DFT results

bare (10-10)-oriented AlN surface, ordered monolayer of the thiol C8H18S (R-SH → RS* + H*, R = octyl, H* on a surface anion), grafting density 4.32 molecules/nm², 2 per simulation cell | rev-vdW-DF2 (remark: not checked against measurements) | energy of reaction per attached molecule starting from the unfunctionalised substrate and the gas (negative if downhill) -3.53 eV | grafting energy per unit area from the vapour onto the ungrafted surface (negative = favourable) -15.3 eV/nm²
clean TiO2 anatase (101), ordered monolayer of the alcohol C12H26O (R-OH → RO* + H*, R = dodecyl, H* on a surface anion), grafting density 5.17 molecules/nm², 2 per simulation cell | optB88-vdW on rev-vdW-DF2 geometries (remark: not checked against measurements; protons moved, so the layer isn't quite the equation's product) | energy of reaction per attached molecule starting from the unfunctionalised substrate and the gas (negative if downhill) -2.40 eV
hydroxylated (0001) surface of α-Al2O3 with a bridging OH coverage of 15.3 per nm², ordered monolayer of the aminosilane C8H21NSi (O-H* + R-SiMe2(NMe2) → O-SiMe2R* + HNMe2, R = butyl), grafting density 2.04 molecules/nm², 2 per simulation cell | r2SCAN+rVV10 on rev-vdW-DF2 geometries (remark: not checked against measurements) | energy of reaction per attached molecule starting from the unfunctionalised substrate and the gas (negative if downhill) -0.68 eV
bare monoclinic HfO2(001), ordered monolayer of the phosphonic acid C6H7O3P (R-PO(OH)2 → RPO3H* + H*, R = phenyl, H* on a surface anion), 2.53 molecules per nm², 2 per cell | BEEF-vdW on rev-vdW-DF2 geometries (remark: not checked against measurements; protons moved, so the layer isn't quite the equation's product; includes a rearrangement of the surface) | energy of reaction per attached molecule starting from the unfunctionalised substrate and the gas (negative if downhill) -3.09 eV
bare (110)-oriented tungsten surface, ordered monolayer of the sulfonic acid C4H10O3S (R-SO3H → RSO3* + ½ H2, R = butyl), grafting density 4.72 molecules/nm², 1 per simulation cell | r2SCAN+rVV10 on rev-vdW-DF2 geometries (remark: not checked against measurements) | energy of reaction per attached molecule starting from the unfunctionalised substrate and the gas (negative if downhill) -3.00 eV | work function of the surface without the monolayer 5.02 eV
(101) face of α-cristobalite (SiO2) bearing 4.9 single silanol groups per square nanometre, ordered monolayer of the aminosilane C15H35NSi (O-H* + R-SiMe2(NMe2) → O-SiMe2R* + HNMe2, R = undecyl), grafting density 2.45 molecules/nm², 2 per simulation cell | BEEF-vdW on rev-vdW-DF2 geometries (remark: not checked against measurements) | energy of reaction per attached molecule starting from the unfunctionalised substrate and the gas (negative if downhill) -1.55 eV
bare (110)-oriented molybdenum surface, ordered monolayer of the thiol C6H6S (R-SH → RS* + ½ H2, R = phenyl), grafting density 3.58 molecules/nm², 1 per simulation cell | optB88-vdW on rev-vdW-DF2 geometries (remark: not checked against measurements) | energy of reaction per attached molecule starting from the unfunctionalised substrate and the gas (negative if downhill) -2.89 eV
bare (110)-oriented tantalum surface, ordered monolayer of the carboxylic acid C9H18O2 (R-COOH → RCOO* + ½ H2, R = octyl), grafting density 3.72 molecules/nm², 2 per simulation cell | BEEF-vdW on rev-vdW-DF2 geometries (remark: not checked against measurements; a carboxylate has bent over, and binds through its carbon too) | energy of reaction per attached molecule starting from the unfunctionalised substrate and the gas (negative if downhill) -3.44 eV
bare (100)-oriented TiN surface, ordered monolayer of the thiol C8H18S (R-SH → RS* + ½ H2, R = octyl), grafting density 3.74 molecules/nm², 1 per simulation cell | rev-vdW-DF2 (remark: not checked against measurements) | energy of reaction per attached molecule starting from the unfunctionalised substrate and the gas (negative if downhill) -1.72 eV | grafting energy per unit area from the vapour onto the ungrafted surface (negative = favourable) -6.4 eV/nm² | work function of the surface without the monolayer 3.20 eV
bare (001)-oriented monoclinic WO3 surface, ordered monolayer of the phosphonic acid C6H7O3P (R-PO(OH)2 → RPO3H* + H*, R = phenyl, H* on a surface anion), grafting density 3.69 molecules/nm², 2 per simulation cell | optB88-vdW on rev-vdW-DF2 geometries (remark: not checked against measurements; protons moved, so the layer isn't quite the equation's product) | energy of reaction per attached molecule starting from the unfunctionalised substrate and the gas (negative if downhill) -2.49 eV
bare rutile SnO2(110), ordered monolayer of the thiol C4H10S (R-SH → RS* + H*, R = butyl, H* on a surface anion), grafting density 4.66 molecules/nm², 2 per simulation cell | BEEF-vdW on rev-vdW-DF2 geometries (remark: not checked against measurements; sensitive to the slab's thickness; the slab's gap closes, so charge may pass between its sides) | energy of reaction per attached molecule starting from the unfunctionalised substrate and the gas (negative if downhill) -1.11 eV
bare Cu(100), ordered monolayer of the thiol C12H26S (R-SH → RS* + ½ H2, R = dodecyl), 4.51 molecules per nm², 2 per cell | r2SCAN+rVV10 on rev-vdW-DF2 geometries (remark: not checked against measurements; without the metal adatoms that real thiolates bind) | energy of reaction per attached molecule starting from the unfunctionalised substrate and the gas (negative if downhill) -2.66 eV
bare (0001)-oriented cobalt surface, ordered monolayer of the phosphonic acid C8H19O3P (R-PO(OH)2 → RPO3* + H2, R = octyl), grafting density 3.17 molecules/nm², 1 per simulation cell | r2SCAN+rVV10 on rev-vdW-DF2 geometries (remark: not checked against measurements) | energy of reaction per attached molecule starting from the unfunctionalised substrate and the gas (negative if downhill) -1.84 eV | work function of the surface without the monolayer 5.14 eV
bare (111)-oriented gold surface, ordered monolayer of the carboxylic acid C19H38O2 (R-COOH → RCOO* + ½ H2, R = octadecyl), grafting density 3.92 molecules/nm², 2 per simulation cell | r2SCAN+rVV10 on rev-vdW-DF2 geometries (remark: not checked against measurements; without the herringbone reconstruction) | energy of reaction per attached molecule starting from the unfunctionalised substrate and the gas (negative if downhill) -1.32 eV | work function of the surface without the monolayer 5.30 eV
bare Ru(0001), ordered monolayer of the phosphonic acid C6H7O3P (R-PO(OH)2 → RPO3H* + ½ H2, R = phenyl), 4.54 molecules per nm², 2 per cell | r2SCAN+rVV10 on rev-vdW-DF2 geometries (remark: not checked against measurements) | energy of reaction per attached molecule starting from the unfunctionalised substrate and the gas (negative if downhill) -2.78 eV | work function of the surface without the monolayer 5.16 eV
bare Cu2O(111), ordered monolayer of the carboxylic acid C13H26O2 (R-COOH → RCOO* + H*, R = dodecyl, H* on a surface anion), 3.23 molecules per nm², 1 per cell | r2SCAN+rVV10 on rev-vdW-DF2 geometries (remark: not checked against measurements; a non-stoichiometric surface may be more stable; protons moved, so the layer isn't quite the equation's product; includes a rearrangement of the surface) | energy of reaction per attached molecule starting from the unfunctionalised substrate and the gas (negative if downhill) -2.47 eV
bare (111)-oriented iridium surface, ordered monolayer of the thiol C4H10S (R-SH → RS* + ½ H2, R = butyl), grafting density 4.49 molecules/nm², 2 per simulation cell | rev-vdW-DF2 (remark: not checked against measurements; a thicker slab probably binds a little more strongly) | energy of reaction per attached molecule starting from the unfunctionalised substrate and the gas (negative if downhill) -1.98 eV | grafting energy per unit area from the vapour onto the ungrafted surface (negative = favourable) -8.9 eV/nm²
bare (-111)-oriented monoclinic ZrO2 surface, ordered monolayer of the carboxylic acid C13H26O2 (R-COOH → RCOO* + H*, R = dodecyl, H* on a surface anion), grafting density 2.25 molecules/nm², 1 per simulation cell | rev-vdW-DF2 (remark: not checked against measurements) | energy of reaction per attached molecule starting from the unfunctionalised substrate and the gas (negative if downhill) -3.21 eV | grafting energy per unit area from the vapour onto the ungrafted surface (negative = favourable) -7.2 eV/nm²